{"compound": "ScMnSe₃", "space_group": "C2/m, No. 12", "method": "r2SCAN shifted to the HSE06 gap", "long-wavelength refractive index": 3.50, "high-frequency dielectric constant": 12.2, "index of refraction n for 589 nm light": 2.96, "long-wavelength refractive-index anisotropy": 0.775, "refractive-index anisotropy at 589 nm": 0.320, "direct absorption edge (α = 1 μm⁻¹) [eV]": 0.94}
{"compound": "YNi2Si2", "space_group": "I4/mmm", "method": "r2SCAN meta-GGA", "Y 4d projected DOS at the Fermi level (states/eV per Y atom)": 0.65, "Ni 3d projected DOS at the Fermi level (states/eV per Ni atom)": 0.70, "Si 3p projected DOS at the Fermi level (states/eV per Si atom)": 0.32}
{"compound": "SrAuScTe3", "space_group": "Pnma", "method": "r2SCAN+rVV10", "average QTAIM atomic volume of Sr [Å³]": 20.2, "average QTAIM atomic volume of Au [Å³]": 24.8, "average QTAIM atomic volume of Sc [Å³]": 12.1, "average QTAIM atomic volume of Te [Å³]": 38.2}
{"compound": "HfCs₂O₃", "space_group": "Cmcm, No. 63", "method": "r2SCAN meta-GGA", "formation energy from the elements [eV per atom]": -2.70}
{"compound": "UBaCs₂Se₄", "space_group": "P2/m, No. 10", "method": "r2SCAN+rVV10", "m*h,b [mₑ]": 0.81, "hole effective mass mh* at 3° from the (100) normal [mₑ]": 15}
{"compound": "Ag₂BaGeSeS₃", "space_group": "P1, No. 1", "method": "r2SCAN+rVV10 shifted to the HSE06 gap", "principal refractive index at 589 nm (46° from a)": 2.53, "refractive index for 589 nm light polarised at an angle of 38° to the b-axis": 2.71, "refractive index at 589 nm at 45° to the c axis": 2.74}
{"compound": "GaPd₂Ca₂", "space_group": "Immm, No. 71", "method": "r2SCAN meta-GGA", "ε2 at 0.5 eV excluding the intraband (Drude) term": 92, "ε2 at 0.75 eV excluding the intraband (Drude) term": 44, "ε2 at 1 eV excluding the intraband (Drude) term": 24, "ε2 at 1.25 eV excluding the intraband (Drude) term": 19, "ε2 at 1.5 eV excluding the intraband (Drude) term": 11, "ε2 at 2 eV excluding the intraband (Drude) term": 8.3}
{"compound": "AgTi₄C₃", "space_group": "P6₃/mmc, No. 194", "method": "r2SCAN meta-GGA", "saturation magnetic polarisation Js [T]": 0.029, "P(EF) [%]": -15}